Calculated properties

- trigonal Pd₂Si (P31m, #157): DFT-PBE density of states within about 0.4 eV of the Fermi energy 0.199 states/eV per atom
- HfTa2C3 (P-3m1), (10-10) surface, 8.3 Å film: MACE-MPA-0 (machine-learned potential) surface energy γ 3.38 J/m2
- trigonal Hf₂CN (101̄0) (P3̄m1, #164), 5.5 Å film: DFT-PBEsol E_vac − EF 3.50 eV
- triclinic Al₂In₄P₂As₃Sb (P1, #1): DFT-PBEsol (remark: doubtful: the gap is so narrow that the bands may be inverted) average electron effective mass 0.05 m₀
- orthorhombic MoSeTe (Pmn2₁, #31): r²SCAN+D3(BJ) (remark: doubtful: the gap is so narrow that the bands may be crossed or inverted) theoretical band gap Eg 0.02 eV
- cubic TaNiSi (F4̄3m, #216): PET-OMat-S (machine-learned potential) (remark: without LO-TO splitting) highest phonon wavenumber at q = 0 (without LO–TO splitting) 303 cm⁻¹
- monoclinic Sb₄Se₃Te₃ (Cm, #8), 2D slab, 2 layers: HSE06@PBE theoretical direct gap Eg,dir 0.599 eV
- orthorhombic PdAuSn₈ (C222, #21): DFT-PBEsol density of states within about 0.2 eV of the Fermi energy 0.386 states/eV per atom
- Cu3Au-type HfIr₃ (111), 9.1 Å film: DFT-PBE theoretical band gap Eg 0.00 eV
- Pt2GeSi (Pmn21), (100) surface, 5.5 Å film: optB88-vdW (remark: doubtful: it includes the strain energy of another functional's geometry) surface energy γ 1.39 J/m2
- rhombohedral As₂Se₃ (R3̄m, #166), 2D slab, 2 layers: PBE+D3(BJ) mean nearest-neighbor separation 2.656 angstrom, separation of the outermost nuclei along the surface normal 15.53 angstrom, average layer spacing d_avg 9.098 angstrom
- InAlP₂, film with its surfaces parallel to the (112̄0) planes, about 8 Å thick ({110} on the underlying cubic axes): DFT (r2SCAN) VBM depth below vacuum 5.79 eV
- FeOCl-type ZrNBr, 2D slab, 1 layer: PBE+D3(BJ) cleaving energy 0.25 J/m2
- cubic Al₄As₃P (P4̄3m, #215): RPBE hole effective mass (harmonic mean over directions) 0.261 m₀
- tetragonal GeO₂ (101), 7.3 Å film: DFT-PBEsol surface energy γ 1.74 J/m2
- rhombohedral GeBi₂Se₂Te₂ (R3m, #160), 2D slab, 2 layers: rev-vdW-DF2 (remark: doubtful) E_vac − EF 5.31 eV